Calculated properties

orthorhombic AuCu<sub>4</sub>Co<sub>3</sub>Ru (space group Imm2) by PBEsol (remark: doubtful: the cell and its end members may not have kept one structure) -> energy relative to the composition-weighted average of RuCu<sub>4</sub>Au<sub>4</sub> and RuCo<sub>4</sub>Cu<sub>4</sub> in their I4/mmm forms 37.24 meV/atom